Within r2SCAN+rVV10, HfNbSe4 in C2/m, no. 12 is found to have a computed E_g of 0.00 eV.
Ba2CuO3 in Immm, no. 71 was studied in HSE06, where its computed E_g equals 2.52 eV.
MnSc3Hf3N8 in R-3m, no. 166 was studied in HSE06, where its computed E_g equals 0.00 eV.
Within r2SCAN, CaMg4Pd in Pmma, no. 51 is found to have a computed E_g of 0.00 eV.
Within HSE06, Ag4Co2F9 in C2/c is found to have a computed E_g of 0.29 eV.
Pd4Au3Zn in I4/mmm was studied in r2SCAN, where its computed E_g equals 0.00 eV.
Within HSE06, AgHfCl6 in C2/m, no. 12 is found to have a computed E_g of 1.43 eV.
Sr6CaSn(BO3)6 in R-3, no. 148 was studied in GW (G0W0@r2SCAN), where its computed E_g equals 7.07 eV.